Calculated properties

We ran DFT-r2SCAN on a complex of hydrogen at an interstitial site and substitutional gallium in Ge (at the measured lattice, charge 0) and found that its atoms-in-molecules (AIM) charge of one germanium atom 2.4 Å from the defect's center is 0.23 e, its atoms-in-molecules (AIM) charge of one germanium atom 2.6 Å from the defect's center is -0.10 e, its average Bader charge of 2 Ge atoms 2.7 Å from the defect center is -0.11 e, its average Bader charge of 3 Ge atoms 3.8 Å from the defect center is 0.00 e, its average Bader charge of 4 Ge atoms 4.0 Å from the defect center is 0.01 e and its atoms-in-molecules (AIM) charge of one germanium atom 4.3 Å from the defect's center is -0.01 e.